Calculated properties

We ran r2SCAN+U on FrMn(SeO4)2 (space group C2/m, monoclinic) and found that its enthalpy of formation is -1.28 eV/atom.
We ran r²SCAN on Ti2CoIr (space group P4/mmm, tetragonal) and found that its enthalpy of formation is -0.72 eV/atom.
We ran r2SCAN+rVV10 on LiTlPu2Te4 (space group Cm, monoclinic) and found that its enthalpy of formation is -1.15 eV/atom.
We ran r²SCAN on Hf2NbTe (space group P4/mmm) and found that its enthalpy of formation is -0.34 eV/atom.
We ran r²SCAN on MnFeNiAl (space group F-43m, cubic) and found that its enthalpy of formation is -0.26 eV/atom.
When PbDyAgCl6 (space group P-31c, trigonal) is calculated with r2SCAN+rVV10, the enthalpy of formation is -1.81 eV/atom.
We ran r2SCAN+rVV10 on KHg2ScCl8 (space group P-1, triclinic) and found that its enthalpy of formation is -1.60 eV/atom.
We ran r²SCAN on Pr2PdGa12 (space group P4/nbm) and found that its enthalpy of formation is -0.47 eV/atom.
When PdAu6In2 (space group C2/m, monoclinic) is calculated with r²SCAN, the enthalpy of formation is -0.19 eV/atom.
We ran r²SCAN on WMo2Ru5 (space group Fmm2, orthorhombic) and found that its enthalpy of formation is -0.01 eV/atom.
We ran r2SCAN+rVV10 on MgZrCl6 (space group P-31c, trigonal) and found that its enthalpy of formation is -2.20 eV/atom.
We ran r²SCAN on Cs2SrCeO4 (space group P2/m, monoclinic) and found that its enthalpy of formation is -2.64 eV/atom.
When Sc2AlGeC (space group P4/mmm, tetragonal) is calculated with r²SCAN, the enthalpy of formation is -0.63 eV/atom.
We ran r²SCAN on CuCrHfSe4 (space group Imma, orthorhombic) and found that its enthalpy of formation is -1.02 eV/atom.
When MoPd3Cu2 (space group P4/mmm, tetragonal) is calculated with r²SCAN, the enthalpy of formation is -0.08 eV/atom.
We ran r²SCAN on V4InC2S (space group P-6m2, hexagonal) and found that its enthalpy of formation is -0.66 eV/atom.
We ran r2SCAN+rVV10 on C5H7Cl2N5 (space group Pnma) and found that its enthalpy of formation is -0.28 eV/atom.
When SrAl3Si (space group I4mm) is calculated with r²SCAN, the enthalpy of formation is -0.26 eV/atom.
When NaLiCuF4 (space group Imma, orthorhombic) is calculated with r2SCAN+U, the enthalpy of formation is -2.54 eV/atom.
When In2PaBr4Cl2 (space group C2/m) is calculated with r2SCAN+rVV10, the enthalpy of formation is -1.42 eV/atom.
We ran r²SCAN on UIr3B2 (space group P6/mmm, hexagonal) and found that its enthalpy of formation is -0.61 eV/atom.
When Ca4Mg3 (space group P6/mmm) is calculated with r²SCAN, the enthalpy of formation is -0.03 eV/atom.
We ran r²SCAN on Ca3Au4Sn2 (space group C2/m, monoclinic) and found that its enthalpy of formation is -0.76 eV/atom.
We ran r²SCAN on La2Cu3AgGa4 (space group P-4m2) and found that its enthalpy of formation is -0.46 eV/atom.
We ran r²SCAN on TaMoRuPt (space group Pmmm, orthorhombic) and found that its enthalpy of formation is -0.38 eV/atom.
We ran r²SCAN on HfTi5C4 (space group C2/m, monoclinic) and found that its enthalpy of formation is -0.81 eV/atom.
We ran r²SCAN on Sc4C2TeSe (space group P-6m2, hexagonal) and found that its enthalpy of formation is -1.21 eV/atom.
When ScZn3 (space group Cmcm, orthorhombic) is calculated with r²SCAN, the enthalpy of formation is -0.35 eV/atom.
When HoPtGe (space group Pnma, orthorhombic) is calculated with r²SCAN, the enthalpy of formation is -1.25 eV/atom.
When SrAgIn (space group Pnma, orthorhombic) is calculated with r²SCAN, the enthalpy of formation is -0.44 eV/atom.
When CsRbCdH4 (space group Cmcm, orthorhombic) is calculated with r²SCAN, the enthalpy of formation is -0.21 eV/atom.
We ran r2SCAN+rVV10 on La4SbSe3 (space group I4/mmm, tetragonal) and found that its enthalpy of formation is -2.07 eV/atom.